First-principles data

r2SCAN gives a Cl(i) center in La2AgIn8 (P4/mmm) a change in total magnetization of the cell upon insertion of one Cl atom of 0.00 Bohr magnetons.

r2SCAN gives interstitial Cl in Zr2Ti2GaC3 (P63/mmc) a change in total magnetization of the cell upon insertion of one Cl atom of 0.00 Bohr magnetons.

r2SCAN predicts that interstitial Cl in Sc4HfN5 (Immm) has a change in total magnetization of the cell upon insertion of one Cl atom of 0.00 Bohr magnetons.

r2SCAN predicts that a Cl(i) center in Zr5Ga2C3 (R-3m) has a change in total magnetization of the cell upon insertion of one Cl atom of 0.00 Bohr magnetons.

r2SCAN gives a Cl(i) center in Ta2S (Pbcm) a change in total magnetization of the cell upon insertion of one Cl atom of 0.00 Bohr magnetons.